{"compound": "Sn_Ni in NiAl(100) (Al-terminated, site depth 4.3 Å)", "method": "rev-vdW-DF2", "vertical offset of Sn above the highest atoms of the clean substrate [Å]": -4.10, "off-site displacement of Sn [Å]": 0.21, "closest tin–nickel contact distance [Å]": 2.63, "closest tin–aluminum contact distance [Å]": 2.72, "Bader charge of the tin atom [e]": -0.97, "maximum displacement of the host atoms [Å]": 0.47}
{"compound": "Sn in place of one Si atom 1.6 Å below the Ni/Si-terminated NiSi(010) surface", "system": "axes b < a < c", "method": "rev-vdW-DF2", "remark": "metastable, as a structure with a displaced host atom lies lower", "vertical offset of Sn above the highest atoms of the clean substrate [Å]": -1.47, "off-site displacement of Sn [Å]": 0.21, "closest tin–nickel contact distance [Å]": 2.46, "closest tin–silicon contact distance [Å]": 2.78, "Bader charge of the tin atom [e]": 0.56, "maximum displacement of the host atoms [Å]": 0.38}
{"compound": "substitutional Sn at the Ru site 2.1 Å below the Al/Ru-terminated RuAl(110) surface", "method": "rev-vdW-DF2", "vertical offset of Sn above the highest atoms of the clean substrate [Å]": -1.99, "off-site displacement of Sn [Å]": 0.12, "closest tin–ruthenium contact distance [Å]": 2.72, "closest tin–aluminum contact distance [Å]": 2.74, "Bader charge of the tin atom [e]": -0.19, "maximum displacement of the host atoms [Å]": 0.44}
{"compound": "substitutional Sn at the Ti site 0.8 Å below the Si/Ti-terminated TiSi(210) surface", "system": "lattice parameters b < c < a, Sn relaxed off-site", "method": "rev-vdW-DF2", "vertical offset of Sn above the highest atoms of the clean substrate [Å]": 0.99, "off-site displacement of Sn [Å]": 1.84, "closest tin–silicon contact distance [Å]": 2.81, "closest tin–titanium contact distance [Å]": 3.38, "Bader charge of the tin atom [e]": 0.23, "maximum displacement of the host atoms [Å]": 0.18}